Simulation summary

crystal  space group  case  method  remark  result
gaseous InEt2(hmds)  -  name: (bis(trimethylsilyl)amido)diethylindium (INCA-1)  binary-encounter-Bethe (BEB) theory on G0W0 levels//ωB97X-D3(BJ)  not checked against measurements  E(σ<sub>max</sub>) for electron-impact ionization 70 eV
TiSi<sub>2</sub>  Fddd  F randomly substituted for Si, 2.9 defects per 100 lattice sites, i.e. 4% of the Si sublattice, static lattice, directionally averaged  r2SCAN + Kubo-Greenwood on PBEsol geometries  -  residual electrical resistivity 82.6 μΩ·cm; specific residual resistivity of the defects ρ<sub>0</sub>/c 29 μΩ cm per % of sites
amorphous indium gallium zinc oxide with an atomic ratio of In:Ga:Zn = 1:3:6  -  O atom (bonded to 2 Ga and 2 Zn; 3.20 Å from the defect) at an O vacancy holding two H (charge 0; as two H on metals; the missing O was bonded to 4 Zn; nearest metals Zn at 1.8 Å, Zn at 2.1 Å, Zn at 2.4 Å, Zn at 2.8 Å and Ga at 3.4 Å)  r2SCAN  such values missed their lab check; a learned potential made the glass  ¹⁷O quadrupolar coupling constant C_Q 3.29 MHz; EFG asymmetry parameter η 0.69
a-InGaZnO<sub>4</sub> model prepared by cooling at 3 K/ps  -  O atom (neighbours Ga at 1.88 Å (which has 4 O), Ga at 1.88 Å (5 O), In at 2.07 Å (5 O); 3.93 Å from the defect) at an O vacancy (charge 0; the missing O was bonded to 2 In, 1 Ga and 1 Zn; nearest metals Zn at 1.5 Å, In at 1.9 Å, Ga at 2.1 Å, In at 3.0 Å and Ga at 3.6 Å), smeared by 1 eV, energy axis anchored to the peak position measured for ZnO  r2SCAN with a full core hole  not checked against measurements; a learned potential made the glass; includes a lasting rearrangement of the glass  σ<sub>peak</sub> (O K-edge absorption, 1st of 2 peaks) 0.63 Mb; oxygen K-edge photoabsorption cross section at peak 2 of 2 1.39 Mb
4H-SiC  P6<sub>3</sub>mc  Re<sub>Si</sub> defect, 4H polytype, charge +2, spin 1/2, on the quasi-cubic site of Si, about C1 symmetry, nucleus: Si with 4 C at 1.86 to 1.92 Å, 3.11 Å from the atom with the most spin, mean of 3 alike  HSE06  the isotropic part lacks core polarization  A<sub>iso</sub>(²⁹Si) -48.1 MHz; A<sub>dip</sub>(²⁹Si) (A∥ = A<sub>iso</sub> + 2A_dip) -4.35 MHz
Mo  Im-3m  interstitial N paired with Ru substituting for Mo, pair at 1.93 Å in a cell of 108 lattice sites, no bridging host atoms, 5 Mo in the first shell of N  PBEsol on rescaled r2SCAN geometries  not checked against measurements; the interaction reaches far, so further shells and periodic images may matter  pair binding energy (positive when binding is favorable) 0.244 eV
amorphous indium gallium zinc oxide with an atomic ratio of In:Ga:Zn = 2:3:1  -  O atom (bonded to 1 In, 1 Ga and 1 Zn; 2.90 Å from the defect) at an O vacancy holding one H (charge -1; as H on metal; the missing O was bonded to 2 In, 1 Ga and 1 Zn; nearest metals In at 1.7 Å, Zn at 2.2 Å, Ga at 2.3 Å, In at 3.1 Å and Ga at 3.4 Å)  HSE06 on r2SCAN geometries  such values missed their lab check; a learned potential made the glass; it may ionize in a larger cell; metals trap two of the electrons, and in HSE06 such forms are almost never as stable as charge +1  ¹⁷O quadrupolar coupling constant C_Q 5.07 MHz
O vacancy near the interface between monoclinic HfO<sub>2</sub>(001) and amorphous SiO<sub>2</sub>, HfO<sub>2</sub> on top  -  2.2 Å into the amorphous SiO2 from interface 1, total charge 0, reaction: among the atoms of Si-Si + HCl, a step that breaks Si-Si and Cl-H and forms Hf-Cl, Hf-O, Si-Cl, Si-O and Si-H  r2SCAN  one path at one site in one model; a more direct path may be much lower; HSE06 and r2SCAN have different tops; r2SCAN's zero-point terms may not suit the hybrids; not checked against measurements  transition-state energy relative to the isolated neutral site and gas-phase HCl 1.13 eV
A-type La<sub>2</sub>O<sub>3</sub>  -  vanadium-on-La substitution, total spin moment of 3 μB in the -1 charge state and 4 μB in the -2 charge state, with a metastable structure in the -1 charge state  HSE06  it has rearranged away from the named sites  ΔQ (-1/-2) 2.93 amu^½ Å; largest shift in atomic position between the relaxed -1 and -2 charge states 0.26 Å
WS<sub>2</sub>  -  S knock-on, 2H, 3-fold W-coordinated, 150 atoms at 0 K, r2SCAN+rVV10 cell, knock-on direction ~3° off [0001], 47° off a bond direction, 0.2 Å miss distance to the S atom 3.1 Å downstream, E<sub>PKA</sub> = 35.7 eV, one trajectory  PBEsol on r2SCAN geometries  not checked against measurements; may be off, as a trajectory didn't conserve energy well  trajectory's peak potential energy above that of the defect-free crystal 27.83 eV
zinc-blende Si<sub>0.5</sub>Ge<sub>0.5</sub>  -  (H<sub>i</sub> + V<sub>Si</sub>) complex, alloy with ordered site occupancy, spin-only moment 0 μ_B at charge state +1, 1 μ_B at charge state 0  DD-r2SCAN  the carrier changes its orbital on the way; such barriers missed their lab check, and real ones can be far lower  hole capture barrier E<sub>b</sub> (classical, CCD, initial charge state q = 0) 0.00 eV; Marcus barrier for hole capture in charge state 0 0.00 eV
SiHCl<sub>3</sub> adsorbate on CoSi<sub>2</sub>(111) (Si termination) precovered with acetylacetonate at 3.4 nm⁻²  -  1.49 nm² cell, acac: acetylacetonate  optB88-vdW//rev-vdW-DF2  the same calculation in rev-vdW-DF2 missed its lab check on clean surfaces; the layer rearranges into a lower form than its reference; the layer has a lower arrangement that the search missed  adsorbate binding energy (negative = attractive) -0.47 eV
reaction Al(N(CH3)2)2(CH3)* → Al(N(CH3)2)(CH3)* + N(CH3)2* on Al-terminated D023-ZrAl3(110)  -  -  optB88-vdW//rev-vdW-DF2  this method puts whole depositions too far uphill  reaction energy with each species adsorbed separately -0.30 eV
monoclinic HfO<sub>2</sub>  -  (Sc<sub>Hf</sub> + N<sub>O</sub>) complex, minimum-energy configuration at every charge state  DD-r2SCAN  the spin is unsure; not checked against measurements  min eig(P<sub>ij</sub>), elastic dipole tensor, q = +2, E<sub>F</sub> − E<sub>VBM</sub> = 0 (positive for expansion) -4.5 eV; intermediate principal value of the elastic dipole tensor (positive = expansive) for charge state +2, Fermi level at the VBM 1.1 eV; P<sub>1</sub> in the +2 charge state for E<sub>F</sub> = E<sub>v</sub> (elastic dipole principal values ordered P<sub>1</sub> ≥ P<sub>2</sub> ≥ P<sub>3</sub>, positive for dilatation of the crystal) 9.8 eV
borophosphosilicate glass (BPSG) with 3 B and 2 P atoms per 14 Si atoms (Si<sub>28</sub>B<sub>6</sub>P<sub>4</sub>O<sub>75</sub> cell)  -  reaction B-O + HBr → B-Br + H-O of one molecule with one B-O bond, for cleavage of one typical 1.35 Å bond between the B under attack (bound to 3 O) and the departing O (bound to 1 B and 1 Si, bond angle 142°)  r2SCAN+rVV10  this method missed its lab check on reaction energies; the glass is a bond-switching model  ΔE<sub>r</sub> with respect to the isolated gas molecule and the empty glass host (exothermic if < 0) 0.80 eV
amorphous indium gallium zinc oxide with an atomic ratio of In:Ga:Zn = 3:2:1  -  Ga atom (bonded to 4 O at 1.83 to 1.95 Å), quenched sample no. 8, free of defects  r2SCAN  such values missed their lab check; a learned potential made the glass  ⁷¹Ga QCC (C_Q) 23.9 MHz; EFG asymmetry parameter η 0.71
amorphous Ga-Zn-O with Ga:Zn = 5:1  -  O atom (neighbours Ga at 1.83 Å (which has 4 O), Ga at 1.84 Å (4 O), Zn at 2.00 Å (4 O)), melt-quench model no. 5, without defects, 1 eV smearing, energy calibration from the experimental ZnO peak position  r2SCAN with half a core hole  such values missed their lab check; a learned potential made the glass  onset energy of the oxygen K-edge NEXAFS spectrum at the 0.25 Mb level 532.94 eV; centroid energy of the O K-edge absorption spectrum between 528 and 548 eV 538.92 eV; energy position of peak 1 of 3 in the O K-edge X-ray absorption near-edge structure 535.7 eV; hν at the 2nd of 3 O K-edge absorption maxima 537.3 eV; position of the 3rd of 3 oxygen K-edge X-ray absorption peaks 539.0 eV
diamond cubic Si  -  (Pt<sub>Si</sub> + N<sub>Si</sub>) complex, net magnetization 0 μB (q = +1), 1 μB (q = 0)  HISS  one charge is never the lowest (negative U); from an extrapolated curve; such barriers missed their lab check, and real ones can be far lower  classical electron-capture energy barrier from the crossing of the configuration-coordinate curves, initial charge +1 0.75 eV
MgO  Fm-3m  B on Mg's site next to a vacancy of Mg, charge -1, atom: Mg with 6 O at 2.02 to 2.53 Å, 3.9 Å from the defect  PBEsol ΔSCF on r2SCAN geometries  such values missed their lab check, which had only other elements; the frozen core may make Mg's shifts 10 to 20% too large  ΔE<sub>B</sub>(Mg 2p) relative to the perfect crystal 0.18 eV
reaction Ni(CH2CHCH2)(Cp)* → Ni(CH2CCH2)(Cp)* + H* on Si-terminated NiSi2(111) precovered with 7.8 Cl per nm²  -  simulation cell of 1.15 nm² in the surface plane  harmonic transition-state theory on RPBE//rev-vdW-DF2  the surface itself rearranges; the layer rearranges into a higher form than its reference, and a lower one may exist; may be too fast, as any rise to the separated fragments isn't counted  log10 of the forward rate coefficient in s⁻¹ at 200 °C -32.0; log10 of the forward rate coefficient in s⁻¹ at 300 °C -24.3; log10 of the forward rate coefficient in s⁻¹ at 400 °C -19.0; common logarithm of the reaction probability per surface collision from the gas phase at 300 °C, layer blocking not included -41.6
gas-phase dissociation NbF4(OtBu) → NbF4 + OtBu  -  -  PBE0-D3(BJ)//ωB97X-D3(BJ)  not checked against measurements  bond dissociation energy at 0 K 3.97 eV
Ti_Si near the interface of SiO<sub>2</sub> with the polar (0001) and (000-1) faces of 4H-SiC  -  1.3 Å into the amorphous SiO2 from interface 2, the C face, (000-1), of 4H-SiC against SiO2, at a site bonded to 1 C + 3 O  HISS  one site in one model; the same calculation in HSE06 missed its lab check  thermodynamic charge-state transition energy (0/-1) measured from the valence band top of 4H-SiC 3.62 eV
RhSi  Pnma  Co migration by the vacancy mechanism, on Si's site, paired with a vacancy of Si, axes b < a < c  RPBE on r2SCAN geometries  the same calculation in r2SCAN missed its lab check  Q at fixed vacancy concentration 0.38 eV
amorphous Si<sub>40</sub>O<sub>40</sub>N<sub>18</sub>C<sub>10</sub>H<sub>14</sub> cell representing SiOCN with 11 at.% H  -  reaction Si-O + H2S → Si-SH + H-O of one molecule with one Si-O bond, once the molecule has reacted with one 1.63 Å bond between the attacked Si (bonded to 4 O) and the leaving O (bonded to 2 Si, bond angle 144°), selected for its low transition state  r2SCAN+rVV10  the glass is a bond-switching model  Si···O separation of the attacked centre and the leaving atom 3.05 Å; r(Si_attacked–S_molecule) 2.11 Å; distance between the S of the molecule and the transferred H 3.95 Å; distance between the leaving O and the transferred H 0.98 Å
reaction Al(hfac)Cl2* → Al(hfac)Cl* + Cl* on Al/Cu-terminated θ-CuAl2(101)  -  hfac: hexafluoroacetylacetonate  rev-vdW-DF2  an earlier saddle may be higher  Al-Cl separation at the saddle point for the dissociating bond 3.63 Å; abs(ν<sub>imag</sub>) at the TS, rigid slab 22 1/cm; net QTAIM charge on the adsorbate in the transition state -1.61 e; ΔZPE‡ (forward) -0.02 eV
wurtzite GaN  -  (Mn<sub>Ga</sub> + In<sub>Ga</sub>) complex, charge 0, spin 2, about Cs symmetry, nucleus: Mn with 4 N at 1.92 to 2.03 Å, part of the defect and with the most spin  DD-PBE0 on HSE06 geometries  transition-metal guests' couplings missed their lab check; the orbital term is left out, and may be large  ⁵⁵Mn isotropic hyperfine coupling constant -95.1 MHz; axial hyperfine constant b(⁵⁵Mn) (A∥ = A<sub>iso</sub> + 2b) 20.8 MHz
reaction Rh(cod)(Cp)* + O* → Rh(Cp)* + cyclo[CH(O)CH2CH2CHCHCH2CH2CH]* on Rh(111) precovered with 5.1 O per nm²  -  1.57 nm² cell, cod: 1,5-cyclooctadiene  harmonic transition-state theory on RPBE//rev-vdW-DF2  the barrier may be too high, as the path starts above the reactants' lowest state; only an estimate, as no saddle converged; may be too fast, as any rise to the separated fragments isn't counted  log10 k<sub>fwd</sub> (s⁻¹ per site, unit coverages) at 200 °C -22.4; log10 k<sub>fwd</sub> (s⁻¹ per site, unit coverages) at 300 °C -16.2; log10 k<sub>fwd</sub> (s⁻¹ per site, unit coverages) at 400 °C -11.9
Si(001)–SiO<sub>2</sub> interface model 3  -  Si atom (bonded to 1 H at 1.48 Å and 3 Si at 2.31 to 2.33 Å; bonded to the added H; 2.1 Å into the Si from the interface) at a Si vacancy with added 3 H (charge 0; spin moment 1 μB; 3.3 Å into the Si from the interface) in a stack  r2SCAN ΔSCF on HSE06 geometries  atoms' shifts narrowly missed their lab check; one small model of the interface; the mean of any spin-split line; the frozen core made Si's shifts 12% too large in test molecules  ΔE<sub>B</sub>(Si 2p) relative to the same atom in the defect-free system -0.03 eV
otherwise bare Ge(001)-(2×1)  -  reaction SiH2Cl* → SiH2* + Cl* (decomposition of an adsorbed fragment; the group's Cl moves to a surface Ge atom that is bonded to its site, and its Si atom bonds to a surface Ge atom that is bonded to its site) at neighbouring atoms of two dimers in one row (Ge-SiH2Cl and Ge-Cl), 2.56 nm² slab cell  RPBE//r2SCAN+rVV10  r2SCAN+rVV10 missed its lab check on barriers; the reference surface relaxed to a lower form  forward reaction barrier, E<sub>a</sub>,fwd 0.80 eV
alpha-quartz SiO2  P3221  Ge on Si's site next to N on O's site, in its lowest form at each charge  HSE06  the supercell may bias an open shell's anisotropy; not checked against measurements  P<sub>min</sub> (q = 0), lowest principal value of the elastic dipole tensor P<sub>ij</sub> (P > 0 for expansion) -0.3 eV; middle principal value of the elastic dipole tensor P<sub>ij</sub> at q = 0 (positive = expands the crystal) 0.4 eV; highest principal component of the elastic dipole tensor, P<sub>max</sub> (charge state 0, positive for expansion of the host) 2.4 eV
gaseous WF3  -  name: tungsten trifluoride  binary-encounter-Bethe (BEB) theory on G0W0 levels//ωB97X-D3(BJ)  not checked against measurements; a ground state's spin is unsure  total electron impact ionisation cross-section at 70 eV 8.22 Å²; total electron impact ionisation cross-section at 100 eV 8.54 Å²; total electron impact ionisation cross-section at 200 eV 7.56 Å²; total electron impact ionisation cross-section at 500 eV 4.88 Å²; total electron impact ionisation cross-section at 1000 eV 3.08 Å²
amorphous In-Ga-Zn oxide (In:Ga:Zn = 3:1:2)  -  O atom (bonded to 1 Ga and 3 Zn; 2.94 Å from the defect) at an O vacancy with one H 3.6 Å away (charge -1; as H on metal; the missing O was bonded to 3 In and 1 Ga; the metals nearest to the vacant site are Zn at 1.5 Å, Ga at 1.6 Å, In at 2.5 Å, Zn at 2.8 Å and Zn at 3.5 Å)  LAK on r2SCAN geometries  such values missed their lab check; a learned potential made the glass; it may ionize in a larger cell; metals trap two of the electrons, and in HSE06 such forms are almost never as stable as charge +1  ¹⁷O quadrupolar coupling constant C_Q -3.76 MHz